Simulation summary

## B3 zinc monoxide
a search for surface states (r2SCAN) results
calculated reach of empty surface states into the gap: 0.00 eV
calculated reach of filled surface states into the gap: 0.05 eV
calculated part of the gap that surface states fill: 0.05 eV

## HfTaN (P4/nmm, tetragonal), (210) surface plane
DFT (r2SCAN) results
surface energy: 2.38 J/m2

## Cu6Zn3Sn3Se4S8 (Cm, monoclinic), nickel at the copper position
the study of a defect (r2SCAN, against HSE06's band edges) results
defect's formation energy in mid-gap, under the growth that favours it: 0.50 eV

## TbSbTe3 (R3m, rhombohedral), (01-18) surface plane
r2SCAN+rVV10 results
surface energy: 0.47 J/m2

## SiC6P2H18Cl4 (P21/c, monoclinic), (100) surface plane
r2SCAN+rVV10 results
surface energy: 0.11 J/m2

## zinc orthosilicate (Zn2SiO4) (I-42d, tetragonal)
hybrid DFT (HSE06) results
calculated least direct gap: 4.81 eV
experiment: Zn2SiO4 (willemite, R-3): band gap = 5.4 eV

## Fe2NiP (I-4, tetragonal)
DFT (r2SCAN) results
volume: 11.1 Å³/atom

## Li3NiSb4O12 (P1, triclinic)
DFT (r2SCAN) results
bulk modulus: 149 GPa

## Er3Rh2In3 (P-62m, hexagonal), (10-10) surface plane
DFT (r2SCAN) results
work function: 3.82 eV

## Ni32SiN16 (I4/mmm, tetragonal), spin polarisation off
DFT (r2SCAN) results
density: 7.72 g/cm³
cohesive energy: 4.56 eV/atom
states at Fermi level: 0.78 per eV per atom

## NASICON-type silver titanium phosphate
DFT (r2SCAN) results
volume: 12.9 Å³/atom

## SrHf44B90 (Cmmm, orthorhombic)
DFT (r2SCAN) results
net moment: 0.00 μB/atom

## Pu2PCl2 (R-3m)
r2SCAN+rVV10 results
shear modulus: 17 GPa
Young's modulus: 43 GPa

## Zn3P2S8 (C2, monoclinic), (11-1) surface plane
DFT (r2SCAN) results
surface energy: 0.18 J/m2

## TiBe8Sn7As16 (I-4, tetragonal), (112) surface plane
DFT (r2SCAN) results
surface energy: 0.92 J/m2

## NbSi (Pnma)
r2SCAN+rVV10 results
volume: 15.3 Å³/atom